Crystal; System; Method; Remark; Relative Gibbs energy of TS1 (Si-O bond forming and H transfer, 25 °C, separated reactants taken as zero) [kJ mol⁻¹]
attack of aqueous OH⁻ on the SiGe cluster model SiF3-Si(SiH3)(GeH3)2 with cleavage of the Si–Si bond; 3 further explicit waters, etchant at 1 mol/L, associative path; LC-ωPBE-D3(BJ)/SMD//B3LYP-D4; "this method missed its lab check; no saddle was found, so a constrained structure stands in for it"; 40.2